DFT results

m-hafnium oxide, Ru atom occupying a Hf lattice site, N↑ − N↓ equivalent to 0 μB at q = -2 and 1 μB at q = -3; DD-r2SCAN (remark: a lower electronic state was found; one charge is never the lowest (negative U); one vibration describes it poorly; from an extrapolated curve; such values missed their lab check); S (q = -3, from the q = -2 geometry): 84
α-quartz SiO2 (P3221), Mg on Si's site next to Sn on Si's site, net spin 0 μB at charge 0 and 1 μB at charge -1; DD-r2SCAN (remark: it has rearranged away from the named sites; a lower electronic state was found; one vibration describes it poorly; such values missed their lab check); S (q = 0, from the q = -1 geometry): 110; effective phonon energy ħΩ in charge state 0, along the 0/-1 configuration coordinate: 43 meV; S (q = -1, from the q = 0 geometry): 230; effective phonon energy ħΩ in charge state -1, along the 0/-1 configuration coordinate: 19 meV
2H-aluminum nitride, Ge atom occupying a N lattice site, N↑ − N↓ equivalent to 2 μB at q = +3 and 3 μB at q = +2; hybrid DFT (HSE06) (remark: one charge is never the lowest (negative U); a lower electronic state was found; one vibration describes it poorly; such values missed their lab check); S (q = +3, from the q = +2 geometry): 23; effective phonon energy ħΩ in charge state +3, along the +3/+2 configuration coordinate: 36 meV; S (q = +2, from the q = +3 geometry): 51; effective phonon energy ħΩ in charge state +2, along the +3/+2 configuration coordinate: 49 meV; spectral width of the emission at T = 0 K (e⁻ capture, initial q = +3): 0.50 eV
diamond cubic silicon, defect pair of a vacancy and a Sb substitutional, net spin moment: 1 μB for charge 0, 0 μB for charge -1, metastable defect configuration for charge 0; DD-r2SCAN (remark: the spin is unsure; may be a broken-symmetry spin state; it has rearranged away from the named sites; a lower electronic state was found; one vibration describes it poorly; such values missed their lab check); S (q = 0, from the q = -1 geometry): 28; effective phonon energy ħΩ in charge state 0, along the 0/-1 configuration coordinate: 10 meV; S (q = -1, from the q = 0 geometry): 34; effective phonon energy ħΩ in charge state -1, along the 0/-1 configuration coordinate: 16 meV; full width at half maximum of the emission band at 0 K for hole capture at charge -1: 0.04 eV